Simulation summary

We ran r²SCAN on Zr2Ni7 (C2/m) and found that its minimum nearest-neighbour distance is 2.324 angstrom.

When Rb2IrO2F4 (C2/m) is calculated with r²SCAN, the minimum nearest-neighbour distance is 1.780 angstrom.

When CrP2 (chromium diphosphide) (C2/m) is calculated with r²SCAN, the minimum nearest-neighbour distance is 2.176 angstrom.

When Pd5Ag2 (C2/c) is calculated with r²SCAN, the minimum nearest-neighbour distance is 2.755 angstrom.

When monoclinic wolframite-type copper tungstate is calculated with HSE (remark: not the ground state), the minimum nearest-neighbour distance is 1.764 angstrom.

We ran r²SCAN on Nb3Ni5Sb5 (C2) and found that its minimum nearest-neighbour distance is 2.426 angstrom.

When TaTi2Si3 (P2/m) is calculated with r²SCAN, the minimum nearest-neighbour distance is 2.565 angstrom.

When Ag2In5Sn (Cm) is calculated with GGA-PBEsol, the minimum nearest-neighbour distance is 2.903 angstrom.